First-principles data

Within transition-state theory on rev-vdW-DF2//r2SCAN+rVV10, (cyclopentadienyl)tris(dimethylamido)zirconium adsorbed on a full inhibitor layer of butanethiol (bound by BuSH + OH* → C4H9S* + H2O; 3.3 per nm²) on amorphous HfO2 with 6.7×10¹⁴ OH/cm² (A = 1.19 nm², P = 10 Pa) (remark: not checked against measurements; one patch of a glass that a learned potential made; with estimated vibrations) is found to have a lg θeq for molecular adsorption at 250 °C, with no reactions considered of -9.4.